Calculated properties

harmonic transition-state theory on rev-vdW-DF2 predicts that the decomposition of surface-bound RhH(CO)4 to surface-bound Rh(CO)4 and H on Rh(111) with 6.0 coadsorbed CO per nm² (1.01 nm² cell) (remark: this method missed its lab check on clean surfaces' barriers; the layer rearranges into a higher form than its reference, and a lower one may exist; any barrier to entering the layer is left out) has a log10 of the reactive sticking coefficient at 300 °C, neglecting site blocking by the layer of 0.0.

r2SCAN+rVV10 gives the removal of one surface atom as SiF4(g) on restructured a-SiO2 terminated by free OH after adsorption of 5.5 HF molecules per nm² (1.45 nm² cell) (remark: not checked against measurements; a rebuilt layer, which a real surface needn't reach; an upper bound; one patch of a glass that a learned potential made) a removal energy of the most easily removed site found, with surface species providing any ligands of 1.57 eV.

rev-vdW-DF2 predicts that IrCl(CO)3 on Al/Ir-terminated IrAl(110) in the presence of preadsorbed CH3 (5.9 × 10¹⁴ cm⁻²) (1.02 nm² cell) has a d(Ir_ads–Al_surf), shortest of 2.52 Å, a minimum Ir(ads)-Ir(surf) bond distance of 2.80 Å, a d(C_ads–Ir_surf), shortest of 1.90 Å, a longest Ir-C bond length in the adsorbate of 2.30 Å, a longest C-O bond length in the adsorbate of 1.19 Å and a r(Ir–Cl) within the adsorbate of 2.35 Å.

r2SCAN+rVV10 predicts that (Ca, W) co-doped monoclinic ZrO2 (P21/c) with 3.12% Ca and 3.12% W on the cation sites (stress-free, one quasi-random Zr30CaWO64 cell) has a lattice angle β of 99.1 deg and a unit-cell volume per cation site of 35.00 Å³.

r2SCAN+rVV10 on rev-vdW-DF2 geometries gives an ordered monolayer of the amine C12H27N (R-NH2 → RNH2*, R = dodecyl) on bare monoclinic ZrO2(001) (remark: not checked against measurements; the surface may rebuild to a lower form; a small difference, which magnifies errors; at one density or more, includes a rearrangement of the surface) an incremental reaction energy per added molecule (2.48 → 3.73 nm⁻², negative if exothermic) of -2.3 eV.

HSE06 ΔSCF on r2SCAN geometries gives an O atom (neighbours Ga at 1.83 Å (which has 4 O), Ga at 1.94 Å (4 O), In at 2.08 Å (5 O); 2.47 Å from the defect) at interstitial H (charge -1; as H on metal; nearest metals Ga at 1.6 Å, In at 2.0 Å, Ga at 2.7 Å, In at 2.7 Å and Ga at 3.3 Å) in amorphous ternary oxide containing indium and gallium in a mole ratio of 1 to 1 (remark: not checked against measurements; a learned potential made the glass; usually not the lowest form at this charge; without the cell's charged background, about 0.2 eV higher per unit of positive charge) an O 1s chemical shift in binding energy, referenced to the average of all O sites in the defect-free film of -0.08 eV.

r²SCAN gives vacancy-mediated migration of Ti in hexagonal TaN [P-62m] (on Ta's site, paired with a vacancy of Ta, rich limits set by the pure elements or spontaneous vacancies, ignoring other compounds) (remark: this method missed its lab check; may not be converged with the cell's size; diffusion in real samples may be far faster) a Ta-rich activation energy for diffusion via equilibrium vacancies of 6.84 eV and a N-rich activation energy for diffusion via equilibrium vacancies of 4.14 eV.

HSE06 predicts that an O vacancy holding one H (charge 0; as H on metal; the missing O was bonded to 2 Ga and 1 Zn; nearest metals Ga at 1.7 Å, Zn at 2.0 Å, Ga at 2.3 Å, Zn at 3.2 Å and Ga at 3.3 Å) in amorphous InGaZnO_x (In/Ga/Zn molar ratio 1/3/6) (remark: not checked against measurements; a learned potential made the glass) has an excess energy over the mean of the next higher and next lower charge states (positive means never the ground state) of 0.45 eV.

r2SCAN ΔSCF predicts that Si on Y's site next to a vacancy of O in cubic Y2O3 [Ia-3] (charge +1, on the Y site with 6 O at 2.25 to 2.33 Å, atom: O with 1 Si at 1.73 Å and 3 Y at 2.37 to 2.51 Å, 1.7 Å from the defect) (remark: such values missed their lab check) has an O 1s XPS chemical shift relative to the defect-free host of 0.95 eV, an initial-state O 1s binding-energy shift with respect to the pristine crystal of 0.89 eV and a core-hole screening component of the oxygen 1s XPS chemical shift vs. the defect-free crystal of 0.06 eV.

r2SCAN+rVV10 gives atomic nitrogen on an amorphous Ta2O5 surface with 4.7 OH groups per nm² (coverage 0.79 per nm²) (remark: one small patch, and a learned potential made the glass; the surface is metastable, as it has a lower form; a bond of the surface opens) a deformation energy of the substrate of 3.44 eV, a ΔE_int of the deformed adsorbate and slab of -4.96 eV, a non-local dispersion part of the adsorption energy of -0.11 eV, a ΔZPVE upon adsorption of 0.12 eV and a largest harmonic wavenumber of the adsorbed species of 1258 cm⁻¹.

r2SCAN on HSE06 geometries predicts that the Na–Cu complex (Na_Zn–Cu_Zn) in B4 ZnO (charge -1, spin 1/2, about Cs symmetry, nucleus: Zn with 4 O at 1.95 to 1.98 Å, 3.25 Å from the atom with the most spin, mean of 2 alike) (remark: the isotropic part lacks core polarization) has a ⁶⁷Zn Fermi contact parameter a of -2.13 MHz and a ⁶⁷Zn anisotropic hyperfine constant b (A∥ = a + 2b) of 0.11 MHz.

r²SCAN predicts that a complex of one oxygen vacancy and 2 hydrogen atoms near the interface of amorphous SiO2 with the β-Ga2O3(-201) substrate (1.0 Å into the β-Ga2O3 from interface 1) (remark: one site in one model; a metastable level in HSE06; the same calculation in HSE06 missed its lab check) has an E(+1/0) − E_V(β-Ga2O3) of 2.51 eV.